Simulation summary

r²SCAN gives an O atom (bonded to 3 In and 1 Zn; 3.66 Å from the defect) at interstitial H (charge +1; as a hydroxyl; nearest metals Zn at 2.2 Å, Ga at 2.3 Å, In at 2.4 Å, In at 2.6 Å and Zn at 2.7 Å) in amorphous-phase InGaZnO4 (remark: not checked against measurements; a learned potential made the glass; without the cell's charged background, about 0.2 eV higher per unit of positive charge; with the core hole its sign may differ) an O 1s binding energy shift in the initial-state approximation, relative to the O mean in the pristine film of 0.18 eV and a defect-induced initial-state shift in the O 1s binding energy of the same atom of 0.09 eV.